DFT results

When a surface Si atom (bonded to 3 Si, and to Si of the adsorbate; 0.3 Å below the adsorbate-free surface's top heavy atom) beside reacted SiF4 (split into F3Si (on Si) and F (on Si)) on bare Si(100), with buckled dimers (p(2×2)) (coverage 0.85 per nm²) is calculated with r²SCAN ΔSCF on r²SCAN+rVV10 geometries (remark: its lab check passed, but had no case like this; other products may be lower), the binding energy Eb of the silicon 2p3/2 level with respect to the vacuum level of the surface without adsorbates (calibrated to one measured line) is 104.51 eV, the XPS chemical shift of Si 2p3/2 from the substrate component is 0.27 eV, the initial-state term of ΔEB(Si 2p3/2) relative to the substrate line is 0.09 eV and the Si 2p3/2 core-level shift from the substrate line (final-state part only) is 0.18 eV.